Simulation summary

An O atom (bonded to C, and to 2 Co of the surface) of intact adsorbed EtCOOH on adsorbate-free Co (0001) facet (coverage 1.19 per nm²) was studied in r2SCAN+rVV10, where its length of the O–C bond equals 1.25 Å, its closest O–Co contact distance to the surface equals 2.07 Å, its longest O–Co(surf) bond length equals 2.20 Å and its height along the surface normal, measured from the adsorbate-free slab's topmost heavy atom equals 1.8 Å.
An O atom (bonded to C, and to Zn of the surface; accepting an H bond from O) of intact adsorbed HCOOH on hydroxyl-terminated wurtzite ZnO(0001) with bridging OH at a surface density of 5.6 nm⁻² (coverage 0.92 per nm²) was studied in r2SCAN+rVV10 (remark: the slab has an unscreened polarization field; at best metastable, as a reacted form is lower; a bond of the surface opens), where its length of the O–C bond equals 1.29 Å, its d(O–Zn_surf) equals 1.98 Å, its acceptor···H separation in the H bond accepted from O–H equals 2.06 Å and its height along the surface normal, measured from the adsorbate-free slab's topmost heavy atom equals 0.6 Å.
An O atom (bonded to C; one of 2 alike) of intact adsorbed dicobalt hexacarbonyl tert-butylacetylene on distorted cubic TaN(100) without adsorbates (coverage 0.65 per nm²) was studied in r2SCAN+rVV10 (remark: the thin slab distorts; the surface is metastable, as it has a lower form; a lower magnetic state wasn't used; partly dissociated, with a bond stretched by over 18%), where its length of the O–C bond equals 1.15 Å and its height along the surface normal, measured from the adsorbate-free slab's topmost heavy atom equals 4.2 Å.
An O atom (in C4O4W; bonded to C, and to 3 W of the surface) of the adsorbed product of the step W(CO)5* → W(CO)4* + CO* (earlier: W(CO)6 dissociates at its bond to CO) on adsorbate-free W (110) facet (coverage 0.88 per nm²) was studied in r2SCAN+rVV10 (remark: the product may have lower forms), where its length of the O–C bond equals 1.40 Å, its closest O–W contact distance to the surface equals 2.18 Å, its longest O–W(surf) bond length equals 2.43 Å and its height along the surface normal, measured from the adsorbate-free slab's topmost heavy atom equals 1.6 Å.
An O atom (bonded to C, and to Al of the surface) of intact adsorbed hexafluoroacetylacetone (enol) on adsorbate-free Al (111) facet (coverage 0.91 per nm²) was studied in r2SCAN+rVV10, where its length of the O–C bond equals 1.32 Å, its d(O–Al_surf) equals 1.80 Å and its height along the surface normal, measured from the adsorbate-free slab's topmost heavy atom equals 2.0 Å.
Within r2SCAN+rVV10, an O atom (bonded to C and Si, and to Si of the surface) of intact adsorbed Si(OEt)4 on dried amorphous SiO2, with strained, exposed Si and 1.4 free OH per nm² (coverage 0.69 per nm²) (remark: one small patch, and a learned potential made the glass; the surface is metastable, as it has a lower form; at best metastable, as a reacted form is lower) is found to have a length of the O–C bond of 1.51 Å, a length of the O–Si bond of 1.71 Å, a d(O–Si_surf) of 1.83 Å and a height along the surface normal, measured from the adsorbate-free slab's topmost heavy atom of 0.2 Å.
An O atom (bonded to C, and to Hf of the surface; accepting an H bond from N) of intact adsorbed CO2 on aminated m-HfO2(001) with 3.8 bridging NH2/nm² and 3.8 bridging OH/nm² (coverage 0.95 per nm²) was studied in r2SCAN+rVV10 (remark: the surface is metastable, as it has a lower form; at best metastable, as a reacted form is lower), where its length of the O–C bond equals 1.28 Å, its d(O–Hf_surf) equals 2.18 Å, its acceptor···H separation in the H bond accepted from N–H equals 2.27 Å and its height along the surface normal, measured from the adsorbate-free slab's topmost heavy atom equals 0.8 Å.
An O atom (in C2F3O2; bonded to C, and to Sn of the surface) of the adsorbed product of the step OH* + CF3COOH → O2CCF3* + H2O on rutile SnO2(110) hydroxylated to 4.7 terminal OH and 4.7 bridging OH per nm² (coverage 0.78 per nm²) was studied in r2SCAN+rVV10 (remark: the product may have lower forms), where its length of the O–C bond equals 1.28 Å, its d(O–Sn_surf) equals 2.08 Å and its height along the surface normal, measured from the adsorbate-free slab's topmost heavy atom equals 0.1 Å.